Calculated properties

## Sc2VAsO8 (Amm2)
rMS-RPBEl results
onset of strong absorption (10 per μm): 4.136 eV
reflectance at 589 nm: 12.61 %
refractive index at 589 nm: 2.101
extinction coefficient at 589 nm: 0.000
refractive index at 193 nm: 2.182
extinction coefficient at 193 nm: 1.068

## NiPtSi₂Ti₂ (R3m), uniaxial strain ∥ [11-20]: +1.2%
PBEsol results
onset of strong absorption (10 per μm): 1.470 eV
reflectance at 589 nm: 58.01 %
refractive index at 589 nm: 5.482
extinction coefficient at 589 nm: 3.194
refractive index at 193 nm: 1.727
extinction coefficient at 193 nm: 2.532

## O₆SbSrV (P-1), P-1-ordered, unlike-pair fraction 67%
PBEsol results
onset of strong absorption (10 per μm): 2.605 eV
reflectance at 589 nm: 20.45 %
refractive index at 589 nm: 2.647
extinction coefficient at 589 nm: 0.099
refractive index at 193 nm: 1.895

## AlCuHg₂Te₄ (Pmn2₁)
GW (G₀W₀@HSE06) results
onset of strong absorption (10 per μm): 2.216 eV
reflectance at 589 nm: 32.57 %
refractive index at 589 nm: 3.630
extinction coefficient at 589 nm: 0.314
refractive index at 193 nm: 1.753
extinction coefficient at 193 nm: 2.273

## KNbO3 (Pm-3m)
rMGGAC results
onset of strong absorption (10 per μm): 2.991 eV
reflectance at 589 nm: 18.65 %
refractive index at 589 nm: 2.520
extinction coefficient at 589 nm: 0.000
refractive index at 193 nm: 0.664
extinction coefficient at 193 nm: 0.653
observed: KNbO3 (Amm2): refractive index = 2.3

## MgS₇Zn₆ (R3m)
r2SCAN results
onset of strong absorption (10 per μm): 4.114 eV
reflectance at 589 nm: 17.43 %
refractive index at 589 nm: 2.434
extinction coefficient at 589 nm: 0.000
refractive index at 193 nm: 3.121
extinction coefficient at 193 nm: 2.081

## AgCuSe₄SiZn (I-4)
PBEsol+D3(BJ) results
onset of strong absorption (10 per μm): 1.738 eV
reflectance at 589 nm: 28.49 %
refractive index at 589 nm: 3.159
extinction coefficient at 589 nm: 0.609
refractive index at 193 nm: 1.992
extinction coefficient at 193 nm: 2.075

## CaNbO₆V (P-1), P-1-ordered, unlike-pair fraction 67%
HSE06 results
onset of strong absorption (10 per μm): 4.451 eV
reflectance at 589 nm: 13.65 %
refractive index at 589 nm: 2.172
extinction coefficient at 589 nm: 0.000
refractive index at 193 nm: 2.565
extinction coefficient at 193 nm: 0.810